* theta-Al₂O₃, migration of the cobalt interstitial, path: the lowest for long-range travel along one line, charge 0: DFT-PBEsol (remark: a rival form or path lies close; the supercell may bias an open shell's anisotropy; not checked against measurements) strain derivative of the migration barrier for biaxial strain in the (001) plane (tensile positive) -37 meV/%, dE_m/dε (uniaxial stress ∥ [100], tensile ε > 0) 3 meV/%
* bixbyite Y₂O₃, migration of the ruthenium interstitial, path: the lowest for long-range travel, charge +2: DFT-r2SCAN (remark: a change of spin could lower the barrier; the supercell may bias an open shell's anisotropy; a doubtful electronic state; not checked against measurements) lowest slope of migration energy vs. tensile biaxial strain in the (001) plane among hop orientations -190 meV/%, strain derivative of the migration barrier for biaxial strain in the (001) plane (tensile positive), maximum over orientations 110 meV/%, lower limit over orientations of the slope of hopping barrier versus tensile strain, uniaxial loading along [110] -164 meV/%, highest change in migration barrier per unit tensile strain over all orientations, uniaxial stress along [110] 96 meV/%